Simulation summary

AlZnAsS in R3m, -1.2% biaxial strain in the (0001) plane
functional: LC-ωPBE
calculated minimum direct band gap: 6.989 eV